Simulation summary

LaHBr₂ (P6₃/mmc, hexagonal), hole carriers by HSE06 + spin-orbit coupling -> thermoelectric power at 600 K and a carrier density of 1e+18 cm⁻³ 708 uV/K, thermoelectric power at 600 K and a carrier density of 1e+19 cm⁻³ 510 uV/K, thermoelectric power at 600 K and a carrier density of 1e+20 cm⁻³ 314 uV/K, thermoelectric power at 600 K and a carrier density of 1e+21 cm⁻³ 140 uV/K
Bi2Ge3Te6 (R3m), holes by r2SCAN + spin-orbit coupling (remark: The undoped crystal's own electrons and holes change the coefficient by 10 μV/K or more up to 10²⁰ per cm³ at 300 K, up to 10²⁰ at 600 K and up to 10²⁰ at 900 K, and the second set's often at heavier doping and lower temperature too. Those values, of which some even have their sign reversed, hang on the overlap, and on giving electrons and holes the same relaxation time. r2SCAN can close a real gap. HSE06 gives these bands no gap) -> thermoelectric power at 600 K and a carrier density of 1e+19 cm⁻³ -17 uV/K
Sc₂GeO₅ (C2/c, monoclinic), CB electrons by HSE06 + spin-orbit coupling -> thermoelectric power at 600 K and a carrier density of 1e+21 cm⁻³ -55 uV/K
MgPd₂PtO₆ (Cmmm, orthorhombic), hole carriers by HSE06 + spin-orbit coupling -> thermoelectric power at 600 K and a carrier density of 1e+18 cm⁻³ 239 uV/K
SiAs4Te7 (P-3m1), holes by HSE06 + spin-orbit coupling -> thermoelectric power at 600 K and a carrier density of 1e+18 cm⁻³ -40 uV/K, thermoelectric power at 600 K and a carrier density of 1e+19 cm⁻³ 64 uV/K
Ca4SiN4 (P21/c), electrons by HSE06 + spin-orbit coupling -> thermoelectric power at 600 K and a carrier density of 1e+21 cm⁻³ -30 uV/K
ScNiSi3 (Cmmm), holes by r2SCAN + spin-orbit coupling (remark: The undoped crystal's own electrons and holes change the coefficient by 10 μV/K or more up to 10²¹ per cm³ at 300 K, up to 10²¹ at 600 K and up to 10²¹ at 900 K, and the second set's often at heavier doping and lower temperature too. Those values hang on the overlap, and on giving electrons and holes the same relaxation time) -> thermoelectric power at 600 K and a carrier density of 1e+18 cm⁻³ 5 uV/K, thermoelectric power at 600 K and a carrier density of 1e+19 cm⁻³ 5 uV/K, thermoelectric power at 600 K and a carrier density of 1e+20 cm⁻³ 5 uV/K, thermoelectric power at 600 K and a carrier density of 1e+21 cm⁻³ 4 uV/K
D024 HfPt₃, CB electrons by r2SCAN + spin-orbit coupling (remark: The undoped crystal's own electrons and holes change the coefficient by 10 μV/K or more up to 10²¹ per cm³ at 300 K, up to 10²¹ at 600 K and up to 10²¹ at 900 K, and the second set's often at heavier doping and lower temperature too. Those values hang on the overlap, and on giving electrons and holes the same relaxation time) -> thermoelectric power at 600 K and a carrier density of 1e+18 cm⁻³ -9 uV/K
La₂Be₂GeO₇ (P-42₁m, tetragonal), CB electrons by HSE06 + spin-orbit coupling -> thermoelectric power at 600 K and a carrier density of 1e+18 cm⁻³ -501 uV/K, thermoelectric power at 600 K and a carrier density of 1e+19 cm⁻³ -306 uV/K, thermoelectric power at 600 K and a carrier density of 1e+20 cm⁻³ -131 uV/K, thermoelectric power at 600 K and a carrier density of 1e+21 cm⁻³ -32 uV/K
BaTeF₆ (Fdd2, orthorhombic), hole carriers by HSE06 + spin-orbit coupling (remark: The holes are so heavy that they may hop rather than move in bands, which the calculation assumes) -> thermoelectric power at 600 K and a carrier density of 1e+18 cm⁻³ 797 uV/K, thermoelectric power at 600 K and a carrier density of 1e+19 cm⁻³ 599 uV/K, thermoelectric power at 600 K and a carrier density of 1e+20 cm⁻³ 400 uV/K, thermoelectric power at 600 K and a carrier density of 1e+21 cm⁻³ 200 uV/K
MoCr₂Si₆ (C222, orthorhombic), CB electrons by HSE06 + spin-orbit coupling -> thermoelectric power at 600 K and a carrier density of 1e+18 cm⁻³ -677 uV/K, thermoelectric power at 600 K and a carrier density of 1e+19 cm⁻³ -479 uV/K, thermoelectric power at 600 K and a carrier density of 1e+20 cm⁻³ -289 uV/K, thermoelectric power at 600 K and a carrier density of 1e+21 cm⁻³ -140 uV/K
elpasolite Cs2NaLaCl6 (Fm-3m), electrons by r2SCAN + spin-orbit coupling (remark: The electrons are so heavy that they may hop rather than move in bands, which the calculation assumes) -> thermoelectric power at 600 K and a carrier density of 1e+18 cm⁻³ -928 uV/K, thermoelectric power at 600 K and a carrier density of 1e+19 cm⁻³ -730 uV/K, thermoelectric power at 600 K and a carrier density of 1e+21 cm⁻³ -329 uV/K